Computed values

With r2SCAN, we obtain for CaZrO3 in R3c (at 300 K) a frequency at 50% cumulative lattice thermal conductivity for 100 nm grains of 106 cm^-1 and a frequency at 90% cumulative lattice thermal conductivity for 100 nm grains of 277 cm^-1.
Calculations on trigonal Gd2GeI2 in P-3m1 (at 600 kelvin) with r2SCAN+rVV10 yield a frequency at 50% cumulative lattice thermal conductivity for 100 nm grains of 50 cm^-1 and a frequency at 90% cumulative lattice thermal conductivity for 100 nm grains of 111 cm^-1.
With r2SCAN+rVV10, we obtain for BaAl2Se4 in Cccm (at 300 K) a frequency at 50% cumulative lattice thermal conductivity for 100 nm grains of 58 cm^-1 and a frequency at 90% cumulative lattice thermal conductivity for 100 nm grains of 170 cm^-1.
Calculations on rock-salt BaS in Fm-3m (at 600 kelvin) with r2SCAN+rVV10 yield a frequency at 50% cumulative lattice thermal conductivity for 100 nm grains of 62 cm^-1 and a frequency at 90% cumulative lattice thermal conductivity for 100 nm grains of 111 cm^-1.